Computed values

formula, space group, functional, result, measured
HfK₂Li₂Te₄, C2/m, DFT (r2SCAN), E_form -1.2 eV per atom, -
CaPd₂Si₂, I4/mmm, DFT (r2SCAN), electrical resistivity of a square nanowire 8 nm wide at 300 K (r2SCAN) 25.8 μΩ cm, -
BaSbO2Cl, Cmcm, r2SCAN+rVV10, E_form -2.4 eV per atom, -
BaLuTe₂, R3̄m, DFT (r2SCAN), E_form -1.7 eV per atom, -
AuCsO, I4/mmm, DFT (r2SCAN), ρ 7.09 g/cm3; decomposition energy ΔEd (compound minus competing phases) -76 meV/atom; cohesive energy (E_coh) 3.26 eV per atom, "AuCsO (tetragonal, KAgO type, I-4): density = 7.21 g/cm³ (X-ray)"
Nb2CS MAX phase, P63/mmc, "r2SCAN, from the Fermi surface", ⟨ωp⟩ 4.94 eV, -
AgSbS2, C2, DFT (r2SCAN), average electron effective mass 0.35 m_e, -
B₂MgO₆Pt, R3̄, DFT (r2SCAN), ρ 6.07 g/cm3; cohesive energy (E_coh) 5.81 eV per atom, -
NbWCl6F2, Imm2, r2SCAN+rVV10, maximum local magnetic moment 0.39 μ_B; magnetic polarization J 0.00 T; min(E_non-FM) − EFM -7 meV per magnetic atom, -
HNaPd, P4/mmm, DFT (r2SCAN), ρ 5.24 g/cm3; decomposition energy ΔEd (compound minus competing phases) 51 meV/atom; cohesive energy (E_coh) 2.73 eV per atom; density of states at the Fermi energy 0.13 per eV per atom, -
BeGeN₂, Pmc2₁, DFT (r2SCAN), electron Fröhlich coupling constant α 0.60; Fröhlich polaron binding energy for electrons 64.1 meV; hole Fröhlich coupling constant α 1.23; large hole polaron binding energy 132.0 meV; clamped-ion dielectric constant ε∞ for polaron modeling 4.90; static dielectric constant used in the polaron calculation 9.2, -
ScTa2AlC2, P63/mmc, DFT-PBEsol, ρ 9.34 g/cm3; density of states at the Fermi energy 0.25 per eV per atom, -